compound & theory & isotropic modulus of rigidity [GPa] & E (polycrystalline average) [GPa] & isotropic Poisson's ratio & elastic stiffness coefficient c$_{11}$ [GPa] & elastic stiffness coefficient c$_{12}$ [GPa] & elastic stiffness coefficient c$_{13}$ [GPa] \\
\hline
skutterudite rhodium triarsenide & r2SCAN+rVV10 & 85.0 & 210 & 0.236 & 256 & 71.3 & 71.3 \\